Computed values

collision-limit rate theory on PBE0-D3(BJ)//ωB97X-D3(BJ) run on gas-phase protolysis Cu(hfac)(vtms) + CH3OH → Cu(CH3O)(vtms) + Hhfac, Hhfac: hexafluoroacetylacetone (enol), hfac: hexafluoroacetylacetonate, vtms: vinyltrimethylsilane, SiC5H12 (remark: the same calculation in ωB97M-V missed its lab check on rates; no saddle was found, and the real rate may be far lower) finished: log10 of an upper bound on the rate constant in cm³ molecule⁻¹ s⁻¹ (100 °C, high-pressure limit) = -27.2, log10 of an upper bound on the rate constant in cm³ molecule⁻¹ s⁻¹ (200 °C, high-pressure limit) = -23.1, log10 of an upper bound on the rate constant in cm³ molecule⁻¹ s⁻¹ (300 °C, high-pressure limit) = -20.4, log10 of an upper bound on the rate constant in cm³ molecule⁻¹ s⁻¹ (400 °C, high-pressure limit) = -18.5
collision-limit rate theory on PBE0-D3(BJ)//ωB97X-D3(BJ) run on the gas-phase ligand exchange TaHBr4 + BH3 → TaH2Br3 + BH2Br (remark: not checked against measurements; no saddle was found, and the real rate may be far lower) finished: log10 of an upper bound on the rate constant in cm³ molecule⁻¹ s⁻¹ (100 °C, high-pressure limit) = -15.7, log10 of an upper bound on the rate constant in cm³ molecule⁻¹ s⁻¹ (200 °C, high-pressure limit) = -14.1, log10 of an upper bound on the rate constant in cm³ molecule⁻¹ s⁻¹ (300 °C, high-pressure limit) = -13.1, log10 of an upper bound on the rate constant in cm³ molecule⁻¹ s⁻¹ (400 °C, high-pressure limit) = -12.3
collision-limit rate theory on ωB97M-V//ωB97X-D3(BJ) run on gas-phase protolysis Co(acac)2 + (CH3)3CNH2 → Co((CH3)3CNH)(acac) + Hacac, Hacac: acetylacetone (enol), acac: acetylacetonate (remark: this method missed its lab check on rates; no saddle was found, and the real rate may be far lower) finished: log10 of an upper bound on the rate constant in cm³ molecule⁻¹ s⁻¹ (100 °C, high-pressure limit) = -29.3, log10 of an upper bound on the rate constant in cm³ molecule⁻¹ s⁻¹ (200 °C, high-pressure limit) = -24.9, log10 of an upper bound on the rate constant in cm³ molecule⁻¹ s⁻¹ (300 °C, high-pressure limit) = -21.9, log10 of an upper bound on the rate constant in cm³ molecule⁻¹ s⁻¹ (400 °C, high-pressure limit) = -19.9
collision-limit rate theory on PBE0-D3(BJ)//ωB97X-D3(BJ) run on the gas-phase protolysis Sc(OH)2Br + H2O → Sc(OH)3 + HBr (remark: the same calculation in ωB97M-V missed its lab check on rates; no saddle was found, and the real rate may be far lower; a structure keeps a stray imaginary mode) finished: log10 of an upper bound on the rate constant in cm³ molecule⁻¹ s⁻¹ (100 °C, high-pressure limit) = -17.7, log10 of an upper bound on the rate constant in cm³ molecule⁻¹ s⁻¹ (200 °C, high-pressure limit) = -15.9, log10 of an upper bound on the rate constant in cm³ molecule⁻¹ s⁻¹ (300 °C, high-pressure limit) = -14.7, log10 of an upper bound on the rate constant in cm³ molecule⁻¹ s⁻¹ (400 °C, high-pressure limit) = -13.9
collision-limit rate theory on PBE0-D3(BJ)//ωB97X-D3(BJ) run on the gas-phase protolysis IrCl(CO)3 + CH3CH(CH3)OH → Ir(CH3CH(CH3)O)(CO)3 + HCl (remark: the same calculation in ωB97M-V missed its lab check on rates; no saddle was found, and the real rate may be far lower) finished: log10 of an upper bound on the rate constant in cm³ molecule⁻¹ s⁻¹ (100 °C, high-pressure limit) = -23.4, log10 of an upper bound on the rate constant in cm³ molecule⁻¹ s⁻¹ (200 °C, high-pressure limit) = -20.8, log10 of an upper bound on the rate constant in cm³ molecule⁻¹ s⁻¹ (300 °C, high-pressure limit) = -19.1, log10 of an upper bound on the rate constant in cm³ molecule⁻¹ s⁻¹ (400 °C, high-pressure limit) = -17.8
collision-limit rate theory on PW6B95-D3(BJ)//ωB97X-D3(BJ) run on formation of Y(N(CH3)2)Cl2 and SiH3Cl from YCl3 and SiH3N(CH3)2 by gas-phase ligand exchange (remark: not checked against measurements; no saddle was found, and the real rate may be far lower; the pair may be trapped as a complex) finished: log10 of an upper bound on the rate constant in cm³ molecule⁻¹ s⁻¹ (100 °C, high-pressure limit) = -18.9, log10 of an upper bound on the rate constant in cm³ molecule⁻¹ s⁻¹ (200 °C, high-pressure limit) = -17.0, log10 of an upper bound on the rate constant in cm³ molecule⁻¹ s⁻¹ (300 °C, high-pressure limit) = -15.7, log10 of an upper bound on the rate constant in cm³ molecule⁻¹ s⁻¹ (400 °C, high-pressure limit) = -14.8
collision theory for hard spheres 5 Å across run on gas-phase protolysis Cu(dmap)2 + HI → Cu(dmap)I + Hdmap, Hdmap: 1-dimethylamino-2-propanol, dmap: 1-dimethylamino-2-propoxide (remark: not checked against measurements; no saddle was found, and the real rate may be far lower) finished: log10 of an upper bound on the rate constant in cm³ molecule⁻¹ s⁻¹ (100 °C, high-pressure limit) = -9.6, log10 of an upper bound on the rate constant in cm³ molecule⁻¹ s⁻¹ (200 °C, high-pressure limit) = -9.6, log10 of an upper bound on the rate constant in cm³ molecule⁻¹ s⁻¹ (300 °C, high-pressure limit) = -9.5, log10 of an upper bound on the rate constant in cm³ molecule⁻¹ s⁻¹ (400 °C, high-pressure limit) = -9.5
collision-limit rate theory on r2SCAN-D4//ωB97X-D3(BJ) run on homogeneous gas-phase protolytic reaction between TiH2F2 and H2 producing TiH3F and HF (remark: the same calculation in ωB97M-V missed its lab check on rates; no saddle was found, and the real rate may be far lower) finished: log10 of an upper bound on the rate constant in cm³ molecule⁻¹ s⁻¹ (100 °C, high-pressure limit) = -41.7, log10 of an upper bound on the rate constant in cm³ molecule⁻¹ s⁻¹ (200 °C, high-pressure limit) = -34.6, log10 of an upper bound on the rate constant in cm³ molecule⁻¹ s⁻¹ (300 °C, high-pressure limit) = -30.0, log10 of an upper bound on the rate constant in cm³ molecule⁻¹ s⁻¹ (400 °C, high-pressure limit) = -26.8